Calculated properties

When a surface Mo atom (bonded to 10 Mo, and to Si of the adsorbate; 0.1 Å above the adsorbate-free surface's top heavy atom) beside the adsorbed product of the step SiH2* → SiH* + H* (earlier: SiH4 dissociates at its bond to H, then the fragment gives H to the face) on bare Mo(110) slab (coverage 0.89 per nm²) is calculated with PBEsol ΔSCF on r2SCAN+rVV10 geometries (remark: its lab check passed, but had no case like this; the product may have lower forms), the binding energy Eb of the molybdenum 3d5/2 level with respect to the Fermi energy after calibration to one experimental line is 227.76 eV and the Mo 3d5/2 core-level shift with respect to the substrate line is -0.14 eV.